Simulation summary

Calculations on Pd2K (P63/mmc) with r2SCAN yield a density of 6.91 g/cm³, a signed distance to the hull of all other phases (positive above) of 38 meV atom⁻¹, an atomisation energy per atom of 3.03 eV per atom and a total density of states (TDOS) at EF of 0.82 per eV per atom. Calculations on ZnCd2HgBaTe5 (P212121) with r2SCAN+rVV10 yield a density of 6.23 g/cm³ and an atomisation energy per atom of 2.71 eV per atom. With r2SCAN, we obtain for Re2GaAlSi2 (P4mm) a density of 10.75 g/cm³, a signed distance to the hull of all other phases (positive above) of -6 meV atom⁻¹ and an atomisation energy per atom of 5.57 eV per atom. Calculations on Al2HgLi2S5 (C2) with r2SCAN yield a density of 3.42 g/cm³, a signed distance to the hull of all other phases (positive above) of 32 meV atom⁻¹ and an atomisation energy per atom of 3.75 eV per atom. With r2SCAN, we obtain for AlIn2N3 (Cmc21) a density of 6.08 g/cm³, a signed distance to the hull of all other phases (positive above) of 12 meV atom⁻¹ and an atomisation energy per atom of 4.39 eV per atom. With r2SCAN+U, we obtain for Hf2TaV3O14 (R-3) a density of 4.26 g/cm³ and a signed distance to the hull of all other phases (positive above) of 49 meV atom⁻¹. With r2SCAN+U+rVV10, we obtain for Co2Ni3BaO10 (C2/m) a density of 4.72 g/cm³ and a signed distance to the hull of all other phases (positive above) of 49 meV atom⁻¹. With r2SCAN, we obtain for PtNiW (C2/c) a density of 17.62 g/cm³, a signed distance to the hull of all other phases (positive above) of 15 meV atom⁻¹, an atomisation energy per atom of 6.30 eV per atom and a total density of states (TDOS) at EF of 0.58 per eV per atom.